Q: What does DFT (r2SCAN) give for Y2Ir2Si2C [C2/m]?
A: The Y 4d PDOS at E<sub>F</sub> (states/eV/Y atom) is 0.55, the Ir 5d PDOS at E<sub>F</sub> (states/eV/Ir atom) is 0.44, the Si 3p PDOS at E<sub>F</sub> (states/eV/Si atom) is 0.21 and the C 2p PDOS at E<sub>F</sub> (states/eV/C atom) is 0.21.

Q: What does DFT (r2SCAN) give for Rh2FeSi [P4/mmm]?
A: The Rh 4d PDOS at E<sub>F</sub> (states/eV/Rh atom) is 0.27, the Fe 3d PDOS at E<sub>F</sub> (states/eV/Fe atom) is 0.84 and the Si 3p PDOS at E<sub>F</sub> (states/eV/Si atom) is 0.13.

Q: What does r²SCAN+rVV10 give for CsRb<sub>3</sub>Np<sub>2</sub>Te<sub>6</sub> [C2/m]?
A: The Np 6d PDOS at E<sub>F</sub> (states/eV/Np atom) is 0.073, the Np 5f PDOS at E<sub>F</sub> (states/eV/Np atom) is 0.51, the Te 5s PDOS at E<sub>F</sub> (states/eV/Te atom) is 0.002 and the Te 5p PDOS at E<sub>F</sub> (states/eV/Te atom) is 0.18.

Q: What does DFT (r2SCAN) give for Hf<sub>3</sub>RuGa<sub>3</sub> [Cmcm]?
A: The Hf 5d PDOS at E<sub>F</sub> (states/eV/Hf atom) is 0.68, the Ru 4d PDOS at E<sub>F</sub> (states/eV/Ru atom) is 0.60, the Ga 4s PDOS at E<sub>F</sub> (states/eV/Ga atom) is 0.016 and the Ga 4p PDOS at E<sub>F</sub> (states/eV/Ga atom) is 0.17.

Task: estimate the DFT (r2SCAN) result for BaTa<sub>2</sub>F<sub>11</sub> [Ibam].
Answer: Ba 5d PDOS at E<sub>F</sub> (states/eV/Ba atom) 0.005, Ta 5d PDOS at E<sub>F</sub> (states/eV/Ta atom) 0.35 and F 2p PDOS at E<sub>F</sub> (states/eV/F atom) 0.016

Task: estimate the r²SCAN+rVV10 result for BaLa<sub>5</sub>Se<sub>6</sub> [C2/m].
Answer: Ba 5d PDOS at E<sub>F</sub> (states/eV/Ba atom) 0.48, La 5d PDOS at E<sub>F</sub> (states/eV/La atom) 0.86, La 4f PDOS at E<sub>F</sub> (states/eV/La atom) 0.20 and Se 4p PDOS at E<sub>F</sub> (states/eV/Se atom) 0.060

Q: What does DFT (r2SCAN) give for LaNi<sub>9</sub>Si<sub>2</sub> [I4<sub>1</sub>/amd]?
A: The La 5d PDOS at E<sub>F</sub> (states/eV/La atom) is 0.24, the La 4f PDOS at E<sub>F</sub> (states/eV/La atom) is 0.041, the Ni 3d PDOS at E<sub>F</sub> (states/eV/Ni atom) is 0.55 and the Si 3p PDOS at E<sub>F</sub> (states/eV/Si atom) is 0.17.

Q: What does DFT (r2SCAN) give for Ni<sub>4</sub>PtIn [F-43m]?
A: The Ni 3d PDOS at E<sub>F</sub> (states/eV/Ni atom) is 0.88, the Pt 5d PDOS at E<sub>F</sub> (states/eV/Pt atom) is 0.46, the In 5s PDOS at E<sub>F</sub> (states/eV/In atom) is 0.070 and the In 5p PDOS at E<sub>F</sub> (states/eV/In atom) is 0.19.

Task: estimate the DFT (r2SCAN) result for KRh<sub>2</sub>O<sub>4</sub> [Pm].
Answer: Rh 4d PDOS at E<sub>F</sub> (states/eV/Rh atom) 0.94 and O 2p PDOS at E<sub>F</sub> (states/eV/O atom) 0.29

Q: What does DFT (r2SCAN) give for K<sub>2</sub>Cu<sub>2</sub>MgSe<sub>4</sub> [C2/m]?
A: The Cu 3d PDOS at E<sub>F</sub> (states/eV/Cu atom) is 0.79 and the Se 4p PDOS at E<sub>F</sub> (states/eV/Se atom) is 1.01.

Q: What does DFT (r2SCAN) give for BaCu<sub>2</sub>Ga<sub>2</sub>Al [Cmcm]?
A: The Ba 5d PDOS at E<sub>F</sub> (states/eV/Ba atom) is 0.33, the Cu 3d PDOS at E<sub>F</sub> (states/eV/Cu atom) is 0.075, the Ga 4s PDOS at E<sub>F</sub> (states/eV/Ga atom) is 0.022, the Ga 4p PDOS at E<sub>F</sub> (states/eV/Ga atom) is 0.30 and the Al 3p PDOS at E<sub>F</sub> (states/eV/Al atom) is 0.13.

Task: estimate the DFT (r2SCAN) result for ScAu<sub>2</sub>In<sub>2</sub> [Pmmn].
Answer: Sc 3d PDOS at E<sub>F</sub> (states/eV/Sc atom) 0.55, Au 5d PDOS at E<sub>F</sub> (states/eV/Au atom) 0.050, In 5s PDOS at E<sub>F</sub> (states/eV/In atom) 0.046 and In 5p PDOS at E<sub>F</sub> (states/eV/In atom) 0.20

Q: What does DFT (r2SCAN) give for Zr<sub>12</sub>CuAl<sub>3</sub> [P4/mmm]?
A: The Zr 4d PDOS at E<sub>F</sub> (states/eV/Zr atom) is 1.01, the Cu 3d PDOS at E<sub>F</sub> (states/eV/Cu atom) is 0.18 and the Al 3p PDOS at E<sub>F</sub> (states/eV/Al atom) is 0.23.

Q: What does r²SCAN+rVV10 give for IrAsTe4 [P2/m]?
A: The Ir 5d PDOS at E<sub>F</sub> (states/eV/Ir atom) is 0.44, the As 4s PDOS at E<sub>F</sub> (states/eV/As atom) is 0.15, the As 4p PDOS at E<sub>F</sub> (states/eV/As atom) is 0.14, the Te 5s PDOS at E<sub>F</sub> (states/eV/Te atom) is 0.020 and the Te 5p PDOS at E<sub>F</sub> (states/eV/Te atom) is 0.44.

Task: estimate the DFT (r2SCAN) result for Ta<sub>7</sub>Mo [R-3m].
Answer: Ta 5d PDOS at E<sub>F</sub> (states/eV/Ta atom) 0.92 and Mo 4d PDOS at E<sub>F</sub> (states/eV/Mo atom) 0.68

Task: estimate the DFT (r2SCAN) result for Sr<sub>3</sub>Pd<sub>4</sub>Al<sub>2</sub> [C2/m].
Answer: Sr 4d PDOS at E<sub>F</sub> (states/eV/Sr atom) 0.40, Pd 4d PDOS at E<sub>F</sub> (states/eV/Pd atom) 0.16 and Al 3p PDOS at E<sub>F</sub> (states/eV/Al atom) 0.65

Q: What does DFT (r2SCAN) give for Y2PdAu [Amm2]?
A: The Y 4d PDOS at E<sub>F</sub> (states/eV/Y atom) is 0.74, the Pd 4d PDOS at E<sub>F</sub> (states/eV/Pd atom) is 0.078 and the Au 5d PDOS at E<sub>F</sub> (states/eV/Au atom) is 0.047.

Task: estimate the DFT (r2SCAN) result for PuGa<sub>2</sub> [P6/mmm].
Answer: Pu 6d PDOS at E<sub>F</sub> (states/eV/Pu atom) 0.32, Pu 5f PDOS at E<sub>F</sub> (states/eV/Pu atom) 1.56, Ga 4s PDOS at E<sub>F</sub> (states/eV/Ga atom) 0.022 and Ga 4p PDOS at E<sub>F</sub> (states/eV/Ga atom) 0.15

Task: estimate the DFT (r2SCAN) result for Ho<sub>2</sub>Fe<sub>17</sub>C<sub>3</sub> [R-3m].
Answer: Ho 5d PDOS at E<sub>F</sub> (states/eV/Ho atom) 0.49, Fe 3d PDOS at E<sub>F</sub> (states/eV/Fe atom) 0.41 and C 2p PDOS at E<sub>F</sub> (states/eV/C atom) 0.60

Task: estimate the DFT (r2SCAN) result for CuAl [Pm-3m].
Answer: Cu 3d PDOS at E<sub>F</sub> (states/eV/Cu atom) 0.067 and Al 3p PDOS at E<sub>F</sub> (states/eV/Al atom) 0.12

Q: What does DFT (r2SCAN) give for YPt<sub>5</sub> [P6/mmm]?
A: The Y 4d PDOS at E<sub>F</sub> (states/eV/Y atom) is 0.24 and the Pt 5d PDOS at E<sub>F</sub> (states/eV/Pt atom) is 0.62.

Task: estimate the r²SCAN+rVV10 result for BaAgVTe3 [P21/m].
Answer: Ag 4d PDOS at E<sub>F</sub> (states/eV/Ag atom) 0.060, Ba 5d PDOS at E<sub>F</sub> (states/eV/Ba atom) 0.066, V 3d PDOS at E<sub>F</sub> (states/eV/V atom) 1.22, Te 5s PDOS at E<sub>F</sub> (states/eV/Te atom) 0.004 and Te 5p PDOS at E<sub>F</sub> (states/eV/Te atom) 0.20

Q: What does DFT (r2SCAN) give for Ta<sub>2</sub>Ru<sub>3</sub>Ga [Cmmm]?
A: The Ta 5d PDOS at E<sub>F</sub> (states/eV/Ta atom) is 0.61, the Ru 4d PDOS at E<sub>F</sub> (states/eV/Ru atom) is 0.64, the Ga 4s PDOS at E<sub>F</sub> (states/eV/Ga atom) is 0.064 and the Ga 4p PDOS at E<sub>F</sub> (states/eV/Ga atom) is 0.076.

Q: What does r²SCAN+rVV10 give for Ti<sub>2</sub>TaSe<sub>6</sub> [P-31m]?
A: The Ti 3d PDOS at E<sub>F</sub> (states/eV/Ti atom) is 0.99, the Ta 5d PDOS at E<sub>F</sub> (states/eV/Ta atom) is 0.85 and the Se 4p PDOS at E<sub>F</sub> (states/eV/Se atom) is 0.11.